Computed values

According to r²SCAN, the (010) surface of YAlS3 (Pnma) (ending in half a plane of Al over S) has a surface energy γ of 0.78 J/m^2.
According to r²SCAN, the (0001) surface of AgAsSeO6 (P312, trigonal) (terminated by a half layer of Ag over 3 O, from the bulk band edges) has a valence band maximum below the vacuum level of 5.10 eV.
According to r²SCAN with HSE06 band edges, interstitial O in Ga4TiO8 (C2/m) has a zero-phonon line for electron capture in charge state -1 of 2.34 eV, a relaxation energy for electron capture in charge state -1 of 1.43 eV, an average phonon energy ⟨ħω⟩ for electron trapping at a defect of charge -1 of 70 meV, a Huang–Rhys factor (lower bound) for electron capture in the -1 charge state of 20.5, a classical nonradiative multiphonon (NMP) barrier for electron capture in charge state -1 of 0.14 eV and a PL peak position for radiative electron capture by the -1 charge state of 0.91 eV.
According to r²SCAN, a vacancy of O next to a vacancy of Ti in rutile TiO2 (P42/mnm) (remark: sensitive to the host's soft mode; the host may rearrange around v_O–v_Ti(+2); a lower state of v_O–v_Ti(+2) may be missing; the host may rearrange around v_Ti(0)) has a pairing energy (energy cost of separating the pair) for Va_O²⁺ + Va_Ti⁰ -> (Va_O-Va_Ti)²⁺ of 0.59 eV.